{"compound": "bare monoclinic HfO2(-111)", "system": "As atom (bonded to 3 H, and to Hf of the surface) of intact adsorbed AsH3, coverage 0.76 per nm²", "method": "HSE06 ΔSCF on r2SCAN+rVV10 geometries", "remark": "its lab check passed, but had no case like this; its calibration, in a metal, may not carry over", "EB(As 3d5/2) (adsorbate-free surface E_vac = 0, calibrated to one experimental line) [eV]": 48.60}
{"compound": "clean In0.5Ga0.5As(110) slab", "system": "surface As atom (bonded to 2 Ga and In, and to O of the adsorbate; 0.5 Å below the adsorbate-free surface's top heavy atom) beside reacted H2O2 (split into OH (on As) and OH (on Ga)), surface concentration Γ = 0.69 nm⁻²", "method": "HSE06 ΔSCF on r2SCAN+rVV10 geometries", "remark": "its lab check passed, but had no case like this; the alloy is an ordered stand-in; its calibration, in a metal, may not carry over; other products may be lower", "EB(As 3d5/2) (adsorbate-free surface E_vac = 0, calibrated to one experimental line) [eV]": 46.76}